Calculated properties

When a substitutional Ag impurity at the Al site (Ag_Al) in 2H-AlN (charge 0, spin 1, about C1 symmetry, nucleus: Al with 4 N at 1.87 to 1.89 Å, 1.87 Å from the atom with the most spin, the lower in axial coupling's size of 2 such) is calculated with DFT-HSE06 (remark: the isotropic part lacks core polarization), the a_iso(²⁷Al) is -9.24 MHz and the ²⁷Al anisotropic hyperfine constant b (A∥ = a + 2b) is 0.27 MHz.

When gaseous AlF3(OMe2) (name: (dimethyl ether)trifluoroaluminium) is calculated with G0W0@ωB97X-D3(BJ)//ωB97X-D3(BJ) (remark: not checked against measurements), the vertical ionization energy from occupied level 8 (counted from the HOMO, degenerate levels as one) is 15.6 eV, the vertical ionization energy from occupied level 9 (counted from the HOMO, degenerate levels as one) is 16.0 eV, the vertical ionization energy from occupied level 10 (counted from the HOMO, degenerate levels as one) is 16.7 eV, the vertical ionization energy from occupied level 11 (counted from the HOMO, degenerate levels as one) is 18.2 eV, the vertical ionization energy from occupied level 12 (counted from the HOMO, degenerate levels as one) is 18.3 eV and the vertical ionization energy from occupied level 13 (counted from the HOMO, degenerate levels as one) is 19.0 eV.

When a single chromium atom on the (110) face of rhodium is calculated with transition-state theory on PBEsol (remark: the same calculation in r2SCAN+rVV10 missed its lab check on barriers), the jump rate per path along the easiest diffusion direction at 25 °C is 6.4e+08 s⁻¹, the jump rate per path along the easiest diffusion direction at 100 °C is 2.9e+09 s⁻¹, the jump rate per path along the easiest diffusion direction at 250 °C is 1.6e+10 s⁻¹ and the jump rate per path along the easiest diffusion direction at 400 °C is 4.3e+10 s⁻¹.

When the aqueous cleavage of the Si-O bond of Si(CH3)2-O in the ring Si(CH3)2O(SiH2O)3 (a cluster model of a low-k organosilicate) by HF (3 further explicit waters, etchant at 1 mol/L, associative path) is calculated with LC-ωPBE-D3(BJ)/SMD//B3LYP-D4 (remark: this method missed its lab check; the change with temperature is unreliable), the per-bond log10 TST rate (rate in s⁻¹) for 1 M etchant at T = 80 °C is -3.4.

We ran DFT-r2SCAN on Al on Si's site next to Zr on Si's site in α-quartz SiO2 in P3221 (in its lowest form at each charge) (remark: the supercell may bias an open shell's anisotropy; not checked against measurements) and found that its dE_f/dε for biaxial strain in the (001) plane, tension positive, q = 0 is -119 meV/%, its rate of change of the formation energy with uniaxial-stress tensile strain along [100], q = 0, lowest value over orientations is -83 meV/% and its dE_f/dε for uniaxial stress ∥ [100] (ε > 0 in tension, q = 0, max. over orientations) is -6 meV/%.

We ran DFT-r2SCAN on Mn on Ga's site next to P on N's site in wurtzite GaN in P63mc (in its lowest form at each charge) (remark: not checked against measurements) and found that its relaxation volume ΔV_rel of the 0 charge state is 14.1 Å^3, its dE_f/dε for biaxial strain in the (001) plane, tension positive, q = 0 is -371 meV/% and its ∂E_form/∂ε for [100] uniaxial loading with free lateral relaxation, tensile strain positive, charge 0 is -125 meV/%.

We ran HSE06-D3(BJ)//r²SCAN+rVV10 on the reaction Ga(C2H5)2* → GaC2H5* + H* + C2H4(g) (β-hydride elimination; the group's β H atom goes to a surface Ga atom that is three or more bonds from its site) at two bonded surface atoms (Ga-H and P-Ga(C2H5)2) on otherwise clean GaP(110) (1.25 nm² cell) (remark: not checked against measurements) and found that its reaction barrier is 1.41 eV, its Ea,rev (from adsorbed products) is 0.54 eV and its largest energy rise from any state to any later state along the reaction coordinate, including product desorption is 1.53 eV.

When the reaction P(SiH3)3(g) → P(SiH3)2* + SiH3* (dissociative adsorption; P(SiH3)2 goes to the Si adatom and SiH3 to the Si rest atom) at an adatom and the nearest rest atom (bare Si and bare Si) on 2×2 adatom structure of clean Si(111) (in-plane supercell area 1.54 nm²) is calculated with transition-state theory on HSE06-D3(BJ)//r²SCAN+rVV10 (remark: r2SCAN+rVV10 missed its lab check on barriers; a spin crossing wasn't calculated; its electronic state is in doubt; the surface has already gained unpaired spins), the log10 k (s⁻¹) for barrier crossing from the adsorbed state, 400 °C is 10.6, the log10 k (s⁻¹) for barrier crossing from the adsorbed state, 600 °C is 10.9, the log10 k (s⁻¹) for barrier crossing from the adsorbed state, 800 °C is 11.1 and the log10 k (s⁻¹) for barrier crossing from the adsorbed state, 1000 °C is 11.2.

When an O atom (bonded to S) of intact adsorbed SO2 on Ru(0001) with 1 ML of H in fcc sites (coverage 0.99 × 10¹⁴ cm⁻²) is calculated with r²SCAN ΔSCF on r²SCAN+rVV10 geometries (remark: a bond of the surface opens), the O 1s BE (vs. EF, one-point calibration to experiment) is 530.02 eV.

When vacancy-mediated migration of Os in TaC in No. 225 (substituting for C, as a complex with a vacant C site) is calculated with optB86b-vdW on r²SCAN geometries (remark: not checked against measurements; activation energies built on it missed their lab check), the migration barrier in all three dimensions is 2.65 eV and the energy of the highest solute–vacancy exchange transition state above the lowest-energy solute–vacancy pair is 1.45 eV.

We ran r²SCAN molecular dynamics on one impact of a neutral 25 eV Kr atom on fluorinated monoclinic HfO₂(1̄11) at a coverage of 18.3 F nm⁻² (normal incidence, impact parameters 1.14 Å to F (1.0 Å above the surface) and 1.30 Å to Hf (0.5 Å below), slab at 0 K, depth measured from the topmost host atom, positive inward) (remark: the total energy wasn't well conserved; one trajectory, not a mean) and found that its change in potential energy ΔU at t = 295.8 fs is 8.08 eV.

When oxidation of the Ge-H bond of GeH₂(SiH₃)-H (SiGe cluster model) by H₂O₂(aq) with NH₃(aq) (1 mol dm⁻³ preassociated etchant, 3 further water molecules treated explicitly, oxidation in one elementary step) is calculated with ωB97M-V/C-PCM//B3LYP-D4 (remark: this method missed its lab check; probably too high, as this functional overestimates saddles with a long O-O bond), the transition-state Gibbs free energy relative to separated reactants, Ge-O and H-O formation, Ge-H and O-O cleavage and H transfer at 25 °C is 170.5 kJ/mol.

We ran DFT-r2SCAN on an N dangling bond (backed by three Si) near the interface of Si3N4 on Si(111) (5.2 Å into the amorphous Si3N4 from interface 1, total charge 0, reaction: N-H → bare N + H on a nearby anion) (remark: one path at one site in one model; not checked against measurements) and found that its activation energy of the forward reaction is 0.76 eV, its energy of the transition state relative to the final state is 0.49 eV and its reaction energy is 0.27 eV.

When a Ga atom (bonded to 4 O; 3.10 Å from the defect) at an O vacancy holding one H (charge -1; as H on metal; the missing O was bonded to 2 In and 1 Ga; nearest metals Ga at 1.7 Å, In at 1.8 Å, In at 2.2 Å, Ga at 3.1 Å and Ga at 3.4 Å) in amorphous In-Ga-Zn-O (In:Ga:Zn = 3:2:1) is calculated with DFT-r2SCAN (remark: such values missed their lab check; a learned potential made the glass; it may ionize in a larger cell; metals trap two of the electrons, and in HSE06 such forms are almost never as stable as charge +1), the gallium-71 quadrupolar coupling C_Q is -18.8 MHz and the EFG tensor asymmetry is 0.53.

When a substitutional Ca impurity at the Ga site (Ca_Ga) in monoclinic Ga₂O₃ (Ga site surrounded by 6 O atoms averaging 2.00 Å away, m_tot(q = +1) = 2 μB, m_tot(q = 0) = 1 μB, q = 0 not in its ground-state configuration) is calculated with HISS (remark: such barriers missed their lab check, and real ones can be far lower), the Marcus electron-capture barrier, q = +1 is 1.52 eV.

We ran RPBE//r²SCAN+rVV10 on the reaction HCl(g) → HCl(surface, split or whole) on hydroxylated α-Al2O3(1-102), with 4.1 terminal OH and 4.1 bridging OH per nm², after adsorbing 3.3 HCl per nm² (1.22 nm² slab cell) (remark: not checked against measurements; the starting surface has a lower form) and found that its coverage-averaged reaction energy, 0 → this coverage is -1.24 eV and its avg. reaction energy, initial coverage 1.6 nm⁻², final coverage as stated is -1.05 eV.

When interstitial O near the interface of monoclinic HfO2(001) on amorphous SiO2 (2.1 Å into the monoclinic HfO2 from interface 1, bonded to 1 O at charge +2, bonded to 1 Hf + 2 Si at charge -2) is calculated with DFT-HSE06 (remark: one site in one model; a metastable level; includes a wider rearrangement of the stack; the defect moves or rebonds away from this site; not converged with the cell's size; this method missed its lab check), the 0/-1 transition energy with respect to the valence-band top of monoclinic HfO₂ is 2.74 eV, the (0/-1) charge-state transition energy measured downward from the bottom of the monoclinic HfO₂ conduction band is 2.94 eV, the Fermi level above the amorphous SiO₂ VBM at which charge states 0 and -1 have equal formation energy is 3.28 eV, the depth of the (0/-1) defect level below the conduction band edge of amorphous SiO₂ is 4.19 eV, the -1/-2 transition energy with respect to the valence-band top of monoclinic HfO₂ is 1.96 eV and the (-1/-2) charge-state transition energy measured downward from the bottom of the monoclinic HfO₂ conduction band is 3.72 eV.

When Mg-Sn co-doped wurtzite GaN with 25% Mg and 25% Sn on the cation sites (zero pressure, one Ga₂₄Mg₁₂Sn₁₂N₄₈ SQS) is calculated with HSE06 on r²SCAN+rVV10 geometries (remark: this method missed its lab check), the calculated bandgap energy (counting any defect levels) is 1.6 eV.

When wurtzite ZnO with 4.17% Li on the cation sublattice compensated by V_O on 2.08% of O sites (zero pressure, one Zn₄₆Li₂O₄₇ SQS) is calculated with r²SCAN+rVV10 (remark: this method missed its lab check), the optical dielectric constant normal to the c-axis is 4.32 and the high-frequency dielectric constant parallel to the c axis is 4.36.

When layered hexagonal BeO alloyed with Mg (4.17% of the cation sublattice), flat layers imposed (zero pressure, one Be₄₆Mg₂O₄₈ SQS) is calculated with HSE06 on r²SCAN+rVV10 geometries (remark: this method missed its lab check), the calculated bandgap energy (counting any defect levels) is 7.6 eV.

When *NH₃ → *NH₂ + *H on Ir(211) predosed with fluorine to 14.6 atoms nm⁻² (slab cell with a surface area of 1.09 nm²) is calculated with harmonic transition-state theory on r²SCAN+rVV10//rev-vdW-DF2 (remark: the same calculation in rev-vdW-DF2 missed its lab check on clean surfaces' barriers; the layer rearranges into a lower form than its reference; the layer rearranges into a higher form than its reference, and a lower one may exist; the layer has a lower arrangement that the search missed; the barrier may be too high, as the path starts above the reactants' lowest state; the surface itself rearranges), the log10 of the backward rate constant in site⁻¹ s⁻¹ at 300 °C and unit coverages is 1.4.

When one He atom in Sc₂O₃ in non-crystalline form (at one cell's bottleneck, in a ring of 3 Sc and 3 O atoms, centred 1.82 Å from the nearest atom of the undisturbed glass, closest contact He to Sc 1.92 Å, at the transition state) is calculated with r²SCAN+rVV10 (remark: a learned potential made the glass), the net Bader charge of the helium atom is -0.04 e, the maximum displacement magnitude among the glass matrix atoms is 0.19 Å and the deformation energy of the glass is 0.27 eV.

When O interstitial defect in the vicinity of the orthorhombic Hf₀.₅Zr₀.₅O₂(100)/a-SiO₂ interface (0.8 Å into amorphous SiO₂ from interface 2, bonded to 1 O + 1 Si at charge +2 and to 1 Hf + 2 Si at charge -2) is calculated with HISS (remark: one site in one model; not converged with the cell's size; the same calculation in HSE06 missed its lab check), the effective correlation energy U_eff at charge state -1 is -1.20 eV.

When zinc blende GaN with Li on 2.08% of the cation sites and Ti on 4.17% of the cation sites (stress-free, one quasi-random Ga45Ti2LiN48 cell) is calculated with r²SCAN+rVV10, the volume per cation is 22.71 Å^3.